Simulation summary

Compound; Symmetry; Case; Functional; Remark; Result
rock-salt InAs; Fm-3m; -; r²SCAN+SOC; doubtful; density of states within about 0.4 eV of the Fermi level 0.524 states/eV per atom
cubic Al8Au15Hf8Pt; F-43m, no. 216; -; vdW-DF-cx; doubtful; density of states within about 0.4 eV of the Fermi level 0.281 states/eV per atom
Ba2CdReO6; Fm-3m; Lu substituting for Ba, 1 in 8; r²SCAN; -; "density of states within about 0.4 eV of the Fermi level 0.333 states/eV per atom; spin polarisation near the Fermi level 96.25 %; net spin moment of the cell 5 μB; largest spin moment on one atom 0.675 μB"
orthorhombic AlO4W; Cmmm, no. 65; point defect Sb_W, 1-in-4 replacement; MS2; doubtful: the average over energy may be far from the value at the Fermi level itself, and can even change the other way; density of states within about 0.4 eV of the Fermi level 0.247 states/eV per atom
orthorhombic ruthenium diboride; -; point defect Si_Ru, x_Si = 25%; HSE12; -; density of states within about 0.4 eV of the Fermi level 0.212 states/eV per atom
trigonal Mo3S4Se4Ti; P3m1, no. 156; -; rVV10; -; density of states within about 0.4 eV of the Fermi level 0.171 states/eV per atom
cubic lanthanum polonide; Fm-3m, no. 225; -; LDA+SOC; -; density of states within about 0.4 eV of the Fermi level 0.821 states/eV per atom
tetragonal GeNbSc; I4/mmm, no. 139; point defect V_Sc×, 30-atom supercell; BEEF-vdW; -; density of states within about 0.4 eV of the Fermi level 0.826 states/eV per atom